Simulation summary

Formula & System & Theory & Remark & Minimum energy thermochemically required for the reaction at 0 K [eV] \\
\hline
neutral loss of NH2 on electron ionization of gaseous YBr2(NH2) (products: YBr2⁺ + NH2 + 2 e⁻) & - & B2GP-PLYP-D3(BJ)//ωB97X-D3(BJ) & not checked against measurements & 10.82 \\
gas-phase ion-pair formation e⁻ + SiMe2F2 → SiMe2F⁺ + F⁻ + e⁻ & - & ωB97M-V//ωB97X-D3(BJ) & not checked against measurements & 10.32 \\
gas-phase dissociative ionization e⁻ + ZnMeBr → ZnBr + CH3⁺ + 2 e⁻ & - & ωB97M-V//ωB97X-D3(BJ) & not checked against measurements & 12.90 \\
the gas-phase dissociative electron attachment e⁻ + HONO → NO + OH⁻ & parent molecule: nitrous acid & PBE0-D3(BJ)//ωB97X-D3(BJ) & not checked against measurements & 0.51 \\
gas-phase dissociative electron attachment e⁻ + Me2S → SMe + CH3⁻ & parent molecule: dimethyl sulfide & ωB97M-V//ωB97X-D3(BJ) & not checked against measurements & 3.06 \\
gas-phase dissociative ionization e⁻ + GaBr3(OMe2) → GaBr3 + Me2O⁺ + 2 e⁻ & - & ωB97M-V//ωB97X-D3(BJ) & not checked against measurements & 10.72 \\
gas-phase dissociative electron attachment e⁻ + SnCl3(OSiMe3) → SnCl3⁻ + OSiMe3 & - & r2SCAN-D4//ωB97X-D3(BJ) & not checked against measurements & -0.35 \\
gas-phase dissociative ionization e⁻ + Hmmp → CH3OCH2C(CH3)OH⁺ + CH3 + 2 e⁻ & parent molecule: 1-methoxy-2-methyl-2-propanol & PBE0-D3(BJ)//ωB97X-D3(BJ) & - & 9.39 \\
gas-phase dissociative electron attachment e⁻ + SnH3(SiMe3) → SnH2(SiMe3)⁻ + H & - & B2GP-PLYP-D3(BJ)//ωB97X-D3(BJ) & not checked against measurements & 1.21 \\
gas-phase dissociative electron attachment e⁻ + AlCl2(StBu) → AlCl(StBu)⁻ + Cl & - & B2GP-PLYP-D3(BJ)//ωB97X-D3(BJ) & not checked against measurements & 2.97 \\
gas-phase negative ion formation via e⁻ + AsH3 → AsH2 + H⁻ & - & B2GP-PLYP-D3(BJ)//ωB97X-D3(BJ) & not checked against measurements & 2.52 \\
gas-phase dissociative ionization e⁻ + Ir(hfac)(cod) → Ir(cod) + hfac⁺ (rearranged) + 2 e⁻ & cod: 1,5-cyclooctadiene, hfac: hexafluoroacetylacetonato & ωB97M-V//ωB97X-D3(BJ) & not checked against measurements & 15.44 \\
Br⁻ + N channel in DEA to gaseous NBr & - & PBE0-D3(BJ)//ωB97X-D3(BJ) & not checked against measurements & -0.90 \\
the gas-phase dissociative ionization e⁻ + RhOCl2 → RhOCl⁺ + Cl + 2 e⁻ & - & r2SCAN-D4//ωB97X-D3(BJ) & not checked against measurements; a ground state's spin is unsure & 12.98 \\
reaction HfCl4(C2H4)(g) + e⁻ → HfCl4⁻(g) + C2H4⁺(g) + e⁻ & - & PBE0-D3(BJ)//ωB97X-D3(BJ) & not checked against measurements & 9.29 \\
gas-phase dissociative ionization e⁻ + AlMe2(SiH3) → AlMe(SiH3) + CH3⁺ + 2 e⁻ & - & ωB97M-V//ωB97X-D3(BJ) & not checked against measurements & 13.26 \\
gas-phase negative ion formation via e⁻ + SiF3(OSiH3) → SiF2(OSiH3) + F⁻ & - & CCSD(T)//ωB97X-D3(BJ) & not checked against measurements & 3.77 \\
reaction Ir(O2CH)3(g) + e⁻ → Ir(O2CH)2(g) + O2CH⁻(g) & - & B2GP-PLYP-D3(BJ)//ωB97X-D3(BJ) & not checked against measurements & -0.11 \\
gas-phase dissociative ionization e⁻ + RuCpH(CO)2 → RuCpH(CO) + CO⁺ + 2 e⁻ & - & PBE0-D3(BJ)//ωB97X-D3(BJ) & not checked against measurements & 16.59 \\
gas-phase ionizing electron–C2HCl3 collision yielding Cl + CCl2CH⁺ + 2e with the ion in a rearranged structure & parent molecule: trichloroethylene & B2GP-PLYP-D3(BJ)//ωB97X-D3(BJ) & this method's mean absolute error is over its lab check's limit & 12.38 \\
the gas-phase dissociative ionization e⁻ + SiMe3Br → SiMe2Br⁺ + CH3 + 2 e⁻ & - & PBE0-D3(BJ)//ωB97X-D3(BJ) & not checked against measurements & 10.50 \\
gas-phase dissociative ionization e⁻ + ZrCp2Me2 → ZrCp2Me⁺ + CH3 + 2 e⁻ & - & PBE0-D3(BJ)//ωB97X-D3(BJ) & not checked against measurements & 8.21 \\
gas-phase dissociative ionization e⁻ + Co(EtCp) → Co⁺ + EtCp + 2 e⁻ & - & PBE0-D3(BJ)//ωB97X-D3(BJ) & not checked against measurements & 10.31 \\
gas-phase DI channel e⁻ + CH3CF=CH2 → 2e⁻ + CH3CFCH + H⁺ & parent molecule: 2-fluoropropene & ωB97M-V//ωB97X-D3(BJ) & - & 18.37 \\
electron-impact fragmentation of CFI gas into the cation CI⁺ and the atomic anion F⁻ & - & r2SCAN-D4//ωB97X-D3(BJ) & not checked against measurements & 10.39 \\
gas-phase electron-impact dissociative ionization B(GeH3)Cl2 + e⁻ → Cl⁺ + B(GeH3)Cl + 2e⁻ & - & B2GP-PLYP-D3(BJ)//ωB97X-D3(BJ) & not checked against measurements & 17.92 \\
gas-phase electron-impact dissociative ionization MoCl2Br3 + e⁻ → Cl⁺ + MoClBr3 + 2e⁻ & - & ωB97M-V//ωB97X-D3(BJ) & not checked against measurements & 14.65 \\
the gas-phase dissociative ionization e⁻ + EtC≡CEt → CH3CHCCCH2CH3 + H⁺ + 2 e⁻ & parent molecule: 3-hexyne & B2GP-PLYP-D3(BJ)//ωB97X-D3(BJ) & this method's mean absolute error is over its lab check's limit & 17.24 \\
gas-phase ion-pair formation e⁻ + Ge(NHMe)4 → Ge(NHMe)3⁻ + NHMe⁺ (rearranged) + e⁻ & - & B2GP-PLYP-D3(BJ)//ωB97X-D3(BJ) & not checked against measurements & 7.84 \\
gas-phase negative ion formation via e⁻ + TaHCl2 → TaCl2 + H⁻ & - & PBE0-D3(BJ)//ωB97X-D3(BJ) & not checked against measurements; a ground state's spin is unsure & 2.39 \\
the gas-phase dissociative electron attachment e⁻ + Re(NH2) → Re + NH2⁻ & - & r2SCAN-D4//ωB97X-D3(BJ) & not checked against measurements & 2.32 \\
gas-phase electron-impact dissociative ionization AsOI2 + e⁻ → O⁺ + AsI2 + 2e⁻ & - & r2SCAN-D4//ωB97X-D3(BJ) & not checked against measurements & 17.35 \\